Calculated properties

r2SCAN predicts that a neutral Ta vacancy in Ag3TaSe4 (P-43m) has a change of the net moment by a vacancy of 1 μB. r2SCAN gives the neutral lanthanum vacancy (V_La) in Bi₂AuLa (P4/nmm) a change of the net moment by a vacancy of 0.00 μB. r2SCAN gives the neutral iridium vacancy (V_Ir) in AlIr₃La₂ (R3̄m) a change of the net moment by a vacancy of 0.00 μB. r2SCAN gives the neutral oxygen vacancy (V_O) in beta-HfB₂O₅ a change of the net moment by a vacancy of 0.00 μB. r2SCAN gives the neutral oxygen vacancy (V_O) in double perovskite RuLa₂NaO₆ a change of the net moment by a vacancy of 1.99 μB. r2SCAN predicts that a neutral S vacancy in Sr8Ga16S31 (P1) has a change of the net moment by a vacancy of 0.00 μB. r2SCAN predicts that a neutral Sr vacancy in Sr3CaAg4 (Pm) has a change of the net moment by a vacancy of 0.00 μB. r²SCAN+D4 predicts that the neutral tellurium vacancy (V_Te) in GeAs₄Te₇ (P3̄m1) has a change of the net moment by a vacancy of 0.00 μB.